DFT results

HSE gives cubic NbCd$_3$ (Pm-3m) a mean density of states in a window of roughly ±0.2 eV centred on E$_F$ of 0.370 states/eV per atom and a mean Fermi speed of 5.489 10⁵ m/s.
HSE12s gives tetragonal HfZrSn$_2$As$_2$ (P4mm) a mean density of states in a window of roughly ±0.2 eV centred on E$_F$ of 0.391 states/eV per atom.
rMS-RPBEl predicts that C15 TaV2 (Fd-3m) has a mean density of states in a window of roughly ±0.2 eV centred on E$_F$ of 1.530 states/eV per atom.
SCAN predicts that rhombohedral Y$_2$SbTe (R-3m) has a mean density of states in a window of roughly ±0.2 eV centred on E$_F$ of 0.388 states/eV per atom and a mean Fermi speed of 6.785 10⁵ m/s.
LDA gives rhombohedral CoNiGeSi$_3$ (R3m) (under uniaxial strain of -0.8% in the [0001] direction) a mean density of states in a window of roughly ±0.2 eV centred on E$_F$ of 0.194 states/eV per atom.
rSCAN predicts that tetragonal Mg$_2$ScZrAu$_2$Ag$_2$ (P-4m2) has a mean density of states in a window of roughly ±0.2 eV centred on E$_F$ of 0.561 states/eV per atom.
mBEEF predicts that tetragonal CoPt$_8$ (I4/mmm) (at 15 GPa) has a mean density of states in a window of roughly ±0.2 eV centred on E$_F$ of 0.991 states/eV per atom, a spin polarization near E$_F$ of -15.84 % and a max. atomic spin moment m$_s$ of 2.281 μB.
HSE predicts that rhombohedral PbGeSi$_3$ (R3m) (constrained to the SnGeSi$_3$ lattice) has a mean density of states in a window of roughly ±0.2 eV centred on E$_F$ of 0.091 states/eV per atom.
HSE gives LaNi4Si (Cmmm) a mean density of states in a window of roughly ±0.2 eV centred on E$_F$ of 0.428 states/eV per atom.
HISS+SOC predicts that tetragonal BaCaMg (I4mm) (constrained to the BaCaZn lattice) has a mean density of states in a window of roughly ±0.2 eV centred on E$_F$ of 0.953 states/eV per atom and a mean Fermi speed of 3.212 10⁵ m/s.
r²SCAN predicts that TaNbPt3 (Cmcm) (remark: doubtful) has a mean density of states in a window of roughly ±0.2 eV centred on E$_F$ of 0.570 states/eV per atom.
r2SCAN+D3(BJ) gives hexagonal Ca$_3$Ag (P-6m2) (constrained to the Ca$_3$Mg lattice) a mean density of states in a window of roughly ±0.2 eV centred on E$_F$ of 0.861 states/eV per atom and a mean Fermi speed of 4.188 10⁵ m/s.
r²SCAN predicts that tetragonal ZrGa$_2$Al (P4/mmm) has a mean density of states in a window of roughly ±0.2 eV centred on E$_F$ of 0.438 states/eV per atom, a polarization-averaged intraband plasma energy of 7.247 eV, an in-plane Drude plasma frequency of 7.362 eV, a ħω_p,c of 7.010 eV, a ρ$_{0λ}$ averaged over transport directions of 9.152 10⁻¹⁶ Ω m² and a basal-plane ρλ of 8.894 10⁻¹⁶ Ω m².
AM05 gives tetragonal Ti$_4$Zn (I4/mmm) (+2.4% biaxial strain in (100), no Poisson relaxation) a mean density of states in a window of roughly ±0.2 eV centred on E$_F$ of 1.250 states/eV per atom, an elastic strain energy of 15.51 meV per atom and a mean biaxial stress (tension positive) of 6.016 GPa.
r2SCAN+rVV10 gives hexagonal Ba$_2$LiAuAs$_2$ (P-6m2) a mean density of states in a window of roughly ±0.2 eV centred on E$_F$ of 0.024 states/eV per atom.
r²SCAN predicts that rhombohedral Pt$_3$Cu$_2$ (R-3m) (at 16 GPa) (remark: doubtful: the average over energy may be far from the value at the Fermi level itself, and can even change the other way) has a mean density of states in a window of roughly ±0.2 eV centred on E$_F$ of 0.721 states/eV per atom.
r²SCAN predicts that cubic Ti$_5$Pt$_3$ (Im-3m) (constrained to the Ti$_5$Rh$_3$ lattice) has a mean density of states in a window of roughly ±0.2 eV centred on E$_F$ of 0.797 states/eV per atom.
HSE06+D3(BJ) predicts that trigonal Sn$_2$TiTe$_6$ (P-3m1) has a mean density of states in a window of roughly ±0.2 eV centred on E$_F$ of 0.262 states/eV per atom.
HSE predicts that cubic TiIrAgCu (F-43m) (constrained to the TiIrPdCu lattice) has a mean density of states in a window of roughly ±0.2 eV centred on E$_F$ of 0.502 states/eV per atom and a mean Fermi speed of 5.285 10⁵ m/s.
GGA-PBEsol predicts that CaPdGa2Ge (I4mm) has a mean density of states in a window of roughly ±0.2 eV centred on E$_F$ of 0.323 states/eV per atom, a shear modulus (VRH average) of 29.99 GPa, a Hill Young's modulus E$_H$ of 79.92 GPa, a stiffness matrix element C11 of 110.3 GPa, a stiffness matrix element C12 of 42.45 GPa and a stiffness matrix element C13 of 74.32 GPa.
GGA-PBEsol gives orthorhombic SrLaFe (Cmcm) a mean density of states in a window of roughly ±0.2 eV centred on E$_F$ of 1.181 states/eV per atom, a spin polarization near E$_F$ of -24.88 %, a shear modulus (VRH average) of 11.28 GPa, a Hill Young's modulus E$_H$ of 28.72 GPa, a max. atomic spin moment m$_s$ of 1.125 μB and a Poisson's ratio (Hill) of 0.273.
r²SCAN predicts that tetragonal Ni$_3$Sn (I4/mmm) has a mean density of states in a window of roughly ±0.2 eV centred on E$_F$ of 0.613 states/eV per atom, a mean Fermi speed of 4.133 10⁵ m/s, a polarization-averaged intraband plasma energy of 5.161 eV, an in-plane Drude plasma frequency of 4.391 eV, a ħω_p,c of 6.429 eV and a ρ$_{0λ}$ averaged over transport directions of 9.347 10⁻¹⁶ Ω m².
GGA-PBEsol predicts that orthorhombic MgZr$_3$Pt$_2$AgAl$_2$ (Amm2) has a mean density of states in a window of roughly ±0.2 eV centred on E$_F$ of 0.420 states/eV per atom, a shear modulus (VRH average) of 57.34 GPa, a Hill Young's modulus E$_H$ of 151.2 GPa, a Poisson's ratio (Hill) of 0.318, a longitudinal acoustic velocity (polycrystalline average) of 4.978 km/s and a transverse elastic wave velocity in the polycrystal of 2.571 km/s.
r2SCAN+SOC gives Ba2Al7Ge (P-4m2) a mean density of states in a window of roughly ±0.2 eV centred on E$_F$ of 0.203 states/eV per atom.